First-principles data

Task: estimate the HSE06+D3(BJ) result for a P atom occupying a Se lattice site (P_Se) (site 2 of 4) in TaPt3Se8 (P-3m1, trigonal) (substituted fraction x = 1/24).
Answer: electronic DOS in a window of about ±0.4 eV centered on the Fermi energy 0.216 states/eV per atom

Q: What does DFT (PBEsol) give for an As atom occupying an Al lattice site (As_Al) in 211 MAX phase vanadium aluminum carbide (substituted fraction x = 1/8)?
A: The electronic DOS in a window of about ±0.4 eV centered on the Fermi energy is 0.567 states/eV per atom.